Computed values

With PBEsol, we obtain for NbTiIr4 (F-43m) (on the lattice of ZrTiIr4) a mean distance to the nearest neighbour of 2.718 Å and a mean distance from the Nb site to its 16 nearest neighbours of 3.052 Å.
With SevenNet-l3i5 (machine-learned potential), we obtain for TiNiAl2 (P3m1) a volume of 15 Å³ per atom.
Calculations on ordered Ta0.5Nb0.5Mn2 (F-43m) with WC (remark: doubtful) yield a net moment of 0.2 μB per atom.
Calculations on MoRu11 (R32) with PET-OMAD-S (machine-learned potential) yield an energy of formation of 0.0 eV per atom.
Calculations on MgMnOS (Cm) with PBEsol+U yield a largest spin moment on one atom of 4.147 μB.
Calculations on cubic perovskite lead hafnium oxide with PBE yield a mean electron mass of 0.28 electron masses.
Calculations on HfZrO4 (Pc) (-0.5% biaxial strain in the (010) plane) with PBEsol yield a volume of 11 Å³ per atom.
Calculations on Ni2GeSi (P21) with PBE yield a volume of 12 Å³ per atom.
Calculations on stishovite (silicon(IV) oxide) (P4_2/mnm) with LDA yield a mean electron mass of 0.44 electron masses. In the lab, SiO2 (amorphous) shows an electron mass of 0.5 m_e (film, tunnelling effective mass, thermally grown thin oxide, Fowler-Nordheim tunnelling).
Calculations on SrAl2HfO6 (R32) with HSE06@PBE yield a calculated band gap of 5.6 eV.
With LDA, we obtain for wurtzite indium monoarsenide (P6_3mc) an elastic constant C44 of 22.56 GPa, a Poisson's ratio (Hill average) of 0.302, a Vickers hardness (empirical estimate) of 4.132 GPa, a longitudinal speed of sound in a polycrystal of 4.092 km/s, a transverse speed of sound in a polycrystal of 2.179 km/s and an elastic Debye temperature of 240.6 K. In the lab, InAs (F-43m) shows a Poisson's ratio of 0.3, a longitudinal speed of sound of 4.2 km/s and a transverse speed of sound of 2.35 km/s. In the lab, InAs (cubic, F-43m) shows a Debye temperature of 251 K. In the lab, InAs (sphalerite, F-43m) shows a Vickers hardness of 3.3 GPa.
With PBEsol+U, we obtain for Na3Cr3GeO8 (P2/m) a net moment of 0.2 μB per atom.
Calculations on ordered GaTe0.25Se0.75 (P2/m) ((001) biaxial strain, ε = +4.5%) with PET-MAD-S 1.6+D3(BJ) (machine-learned potential) yield an energy relative to the unstrained cell of 32.04 meV/atom and a mean in-plane stress, positive in tension of 4.095 GPa.
With PBEsol, we obtain for Hf2VN3 (P-3m1) ((11-20) biaxial strain, ε = -1.2%) a calculated band gap of 0.0 eV.
With PBE, we obtain for a two-dimensional (2D) nanosheet of SbNbC2 (uniaxial strain of -2.4% in the sheet plane, transverse to the shortest primitive vector) a hole mass (harmonic mean over directions) of 0.589 m_e.
With r²SCAN, we obtain for scandium orthotantalate (ScTaO4) (I4_1/a) a lattice constant a of 5.007 Å, a lattice constant c of 10.48 Å, a density of 7.324 g/cm³, a mean distance to the nearest neighbour of 1.942 Å, a shortest distance from O to its first shell of neighbours of 1.897 Å and a longest distance from O to its first shell of neighbours of 1.897 Å.
Calculations on a two-dimensional (2D) nanosheet of TiSSe with rSCAN (remark: doubtful) yield a work function of 5.6 eV.
Calculations on BeZn3O4 (I-42m) with WC yield a volume of 10 Å³ per atom.
With GFN1-xTB (tight binding), we obtain for ordered W0.25Mo0.75S2 (P-6m2) (-0.75% uniaxial strain parallel to [11-20]) (remark: doubtful: it relaxed to a cell whose proportions differ from the given one's by over 8%) a volume of 17 Å³ per atom.
Calculations on BiSbSeTe2 (P2_1/m) with PBE+D3(BJ) yield a calculated band gap of 0.0 eV.
With LDA, we obtain for ordered Ge0.5Si2.5N4 (Pm) a calculated smallest direct gap of 4.218 eV.
Calculations on ordered Mg0.5Zn0.5O (C2/m) with PBEsol yield a lattice constant a of 9.957 Å, a lattice constant b of 3.003 Å, a lattice constant c of 5.187 Å, a density of 5.292 g/cm³ and a mean distance to the nearest neighbour of 2.109 Å.
With r²SCAN, we obtain for ordered Ga0.5Al0.5P (Pmc2_1) a hole mass (harmonic mean over directions) of 0.369 m_e.
With PBEsol, we obtain for IrCo2Pt (C2/m) ((001) biaxial strain, ε = -1%) a volume of 13 Å³ per atom.
Calculations on Cd2SeTe (P3m1) with AM05 (remark: doubtful: the gap is so narrow that the bands may be crossed or inverted) yield a calculated band gap of 0.1 eV.
With PBE+D3(BJ), we obtain for ordered In0.25Ga0.75Te0.25Se0.75 (P3m1) (biaxially strained by +3% in the (0001) plane, cell otherwise fixed) a mean distance to the nearest neighbour of 2.575 Å, a shortest distance from Te to its first shell of neighbours of 2.793 Å and a longest distance from Te to its first shell of neighbours of 2.793 Å.
With rSCAN, we obtain for LaScO3 (P3m1) (at 2 GPa) (remark: doubtful) a hole mass (harmonic mean over directions) of 1.936 m_e.
With MACE-MPA-0 (machine-learned potential), we obtain for HfSi3O8 (C2) an energy of formation of -3.1 eV per atom.
With MACE-MPA-0 (machine-learned potential), we obtain for ordered Ba0.5Sr0.5TiO3 (Fm-3m) ((111) biaxial strain, ε = -1.5%) a volume of 12 Å³ per atom.
Calculations on MgSnO3 (R-3) (R-3 order with 62% unlike pairs) with r²SCAN (remark: doubtful: it includes the strain energy of another functional's geometry) yield an energy relative to the R-3 order with 25% unlike pairs of 113.3 meV/atom.
Calculations on Cs2PbCdCl6 (P4/mmm) with HSE06@PBE yield a calculated smallest direct gap of 3.035 eV.
With CHGNet 0.3.0 (machine-learned potential), we obtain for ZrSi3O8 (C2/m) a volume of 9 Å³ per atom.